First-principles data

Formula; Space group; System; Method; Remark; Result
Fe₂CoNi₈; C2/m; -; EAM (force field); -; lowest q = 0 optical phonon frequency ν_opt (minus sign if imaginary) 128.0 cm⁻¹
MgZr₂Mo; P4/mmm; [001] axis strained uniaxially by +2.25%; r²SCAN+rVV10; -; cell volume per atom 20.6 Å^3/atom
HfRhIn₅; P4/mmm; P = 2 GPa; DFT-r2SCAN; -; "reflectivity at 589 nm 53.11 %; refractive index at 589 nm 3.279; absorption index k at 589 nm 3.108; refractive index at 193 nm 1.034; absorption index k at 193 nm 2.481"
Hf₂Pt₂S₃Se₅; P3m1; under uniaxial strain of +2% in the [11̄00] direction, other dimensions fixed; rev-vdW-DF2; -; "E(ε) − E(0) 3.640 meV atom⁻¹; longitudinal stress in uniaxial tension (+) or compression (−) 2.680 GPa"
Pb2Sn3HgTe6; C2/m; -; DFT-PBEsol; -; enthalpy of formation -0.26 eV/atom
BaSrYSbO₆; I4̄; -; DFT-PBEsol; -; cell volume per atom 14.4 Å^3/atom
C₅H₈Se₃; C2/c; at the lattice parameters of C₅H₈Te₃; HSE06+D3; -; theoretical energy band gap 2.74 eV
In₃AuAl₃Ge₂; P6̄2m; biaxial ε_∥ = +1.2%, (101̄0) plane; DFT-HSE06; doubtful; E(ε) − E(0) 2.219 meV atom⁻¹